Simulation summary

We ran PBEsol on monoclinic ordered Hf$_{0.5}$Ti$_{0.5}$GeO$_{4}$ in C2/m and found that its hole effective mass m$_{h}$* harmonically averaged over directions is 1.746 m₀.
We ran r2SCAN on monoclinic ordered ScTa$_{0.5}$Nb$_{0.5}$O$_{4}$ in P2 (remark: doubtful) and found that its hole effective mass m$_{h}$* harmonically averaged over directions is 2.535 m₀.
When orthorhombic ordered Hf$_{0.25}$Zr$_{0.75}$O$_{2}$ in Amm2 ((001) in-plane biaxial strain of -0.5%) is calculated with PBE, the hole effective mass m$_{h}$* harmonically averaged over directions is 1.281 m₀, the E$_{strained}$ − E$_{unstrained}$ is 1.111 meV/atom and the mean in-plane normal stress in the tension-positive convention is -2.731 GPa.
When CaMgGe in F-43m is calculated with PBEsol (remark: doubtful), the hole effective mass m$_{h}$* harmonically averaged over directions is 1.062 m₀.
When monoclinic ordered WS$_{0.5}$SeTe$_{0.5}$ in Cm is calculated with r²SCAN+D3(BJ), the hole effective mass m$_{h}$* harmonically averaged over directions is 0.899 m₀.
We ran PBE on tetragonal NaScZr$_{2}$O$_{6}$ in I-42m and found that its hole effective mass m$_{h}$* harmonically averaged over directions is 1.305 m₀.
When 4H-SiC in P6$_{3}$mc is calculated with LDA, the hole effective mass m$_{h}$* harmonically averaged over directions is 0.645 m₀. In the lab, it shows a hole mass of 1 m_e (4H, 300 K).
When rhombohedral ordered ZnS$_{0.5}$Se$_{0.5}$ in R3m (at a pressure of 2 GPa) is calculated with PBE, the hole effective mass m$_{h}$* harmonically averaged over directions is 0.305 m₀.
When monoclinic LaScInBiO$_{6}$ in Pm is calculated with LDA, the hole effective mass m$_{h}$* harmonically averaged over directions is 1.978 m₀.
We ran PBE on triclinic KMoS$_{2}$ in P-1 (+2% uniaxial strain parallel to [100]) (remark: doubtful) and found that its hole effective mass m$_{h}$* harmonically averaged over directions is 2.347 m₀.
We ran LDA (VWN) on CaC2-type BaO$_{2}$ (+2% uniaxial strain parallel to [100]) and found that its hole effective mass m$_{h}$* harmonically averaged over directions is 2.730 m₀.
We ran LDA on tetragonal LuTaO$_{4}$ in P-4m2 and found that its hole effective mass m$_{h}$* harmonically averaged over directions is 1.354 m₀.
When rhombohedral CdSnO$_{3}$ in R32 (at a pressure of 5 GPa) is calculated with r2SCAN, the hole effective mass m$_{h}$* harmonically averaged over directions is 1.556 m₀.
When orthorhombic Sn$_{2}$InNbO$_{6}$ in Amm2 is calculated with AM05, the hole effective mass m$_{h}$* harmonically averaged over directions is 0.648 m₀.
We ran WC on monoclinic Mg$_{3}$Be$_{3}$Zn$_{2}$S$_{8}$ in C2/m and found that its hole effective mass m$_{h}$* harmonically averaged over directions is 0.783 m₀.
We ran PBEsol on cubic Cs$_{3}$YBr$_{6}$ in Fm-3m (at a pressure of 6 GPa) (remark: doubtful) and found that its hole effective mass m$_{h}$* harmonically averaged over directions is 0.740 m₀.
We ran PBEsol on rhombohedral perovskite LaAlO$_{3}$ (remark: doubtful) and found that its hole effective mass m$_{h}$* harmonically averaged over directions is 1.594 m₀.
We ran PW91 on trigonal ordered Cd$_{0.5}$Zn$_{0.5}$Te in P3m1 and found that its hole effective mass m$_{h}$* harmonically averaged over directions is 0.186 m₀.
We ran r2SCAN on trigonal ordered Cd$_{0.5}$Zn$_{0.5}$O in P3m1 and found that its hole effective mass m$_{h}$* harmonically averaged over directions is 0.291 m₀.
When t-Te (ε$_{biax}$ = +2% in the (0001) plane, all other strains zero) is calculated with r2SCAN (remark: doubtful), the hole effective mass m$_{h}$* harmonically averaged over directions is 0.351 m₀. Experiment gives unstrained Te (P3121) a hole mass of 0.19 m_e.
We ran PBE on monoclinic SnSi$_{5}$Ge$_{6}$ in Cm (-2.4% uniaxial strain parallel to [100]) (remark: doubtful: the gap is so narrow that the bands may be inverted) and found that its hole effective mass m$_{h}$* harmonically averaged over directions is 0.127 m₀.
We ran PBEsol on a sheet of Bi$_{3}$SbTe$_{6}$ (isotropic in-plane strain of +3.2%) (remark: doubtful) and found that its hole effective mass m$_{h}$* harmonically averaged over directions is 0.584 m₀.
When orthorhombic LiInSe$_{2}$ in Pna2$_{1}$ ((010) in-plane biaxial strain of -3%) is calculated with PBEsol, the hole effective mass m$_{h}$* harmonically averaged over directions is 0.434 m₀, the E$_{strained}$ − E$_{unstrained}$ is 7.337 meV/atom and the mean in-plane normal stress in the tension-positive convention is -1.374 GPa.
When rhombohedral CdZn$_{2}$Al$_{2}$O$_{6}$ in R3m is calculated with r2SCAN, the hole effective mass m$_{h}$* harmonically averaged over directions is 1.455 m₀.
When tetragonal ordered Li$_{3}$OCl$_{0.5}$Br$_{0.5}$ in P4/mmm (ε$_{biax}$ = +2% in the (001) plane, all other strains zero) is calculated with PBEsol (remark: doubtful), the hole effective mass m$_{h}$* harmonically averaged over directions is 1.153 m₀.
When trigonal ordered WSe$_{1.75}$Te$_{0.25}$ in P3m1 ((0001) in-plane biaxial strain of +3%) is calculated with GFN1-xTB (tight binding), the hole effective mass m$_{h}$* harmonically averaged over directions is 0.597 m₀, the E$_{strained}$ − E$_{unstrained}$ is 19.65 meV/atom and the mean in-plane normal stress in the tension-positive convention is 5.266 GPa.
When rhombohedral Cd$_{5}$Hg$_{2}$S$_{7}$ in R3m is calculated with LDA (remark: doubtful: the gap is so narrow that the bands may be inverted), the hole effective mass m$_{h}$* harmonically averaged over directions is 0.110 m₀.
When orthorhombic Ag$_{3}$NaS$_{2}$ in Ibam is calculated with LDA, the hole effective mass m$_{h}$* harmonically averaged over directions is 0.420 m₀.
When tetragonal ordered Hf$_{0.2}$Zr$_{0.8}$O$_{2}$ in I4/mmm ((001) in-plane biaxial strain of -0.75%) is calculated with SCAN, the hole effective mass m$_{h}$* harmonically averaged over directions is 0.725 m₀.
We ran r2SCAN on CsLuTi2O6 in Amm2 (at 1.5 GPa) and found that its hole effective mass m$_{h}$* harmonically averaged over directions is 1.524 m₀.
We ran PW91 on orthorhombic Cd$_{4}$PTe$_{2}$Br in Pmm2 (remark: doubtful: the gap is so narrow that the bands may be inverted) and found that its hole effective mass m$_{h}$* harmonically averaged over directions is 0.339 m₀.
We ran PBEsol on a sheet of ordered In$_{0.5}$Ga$_{0.5}$Se (remark: doubtful) and found that its hole effective mass m$_{h}$* harmonically averaged over directions is 4.258 m₀.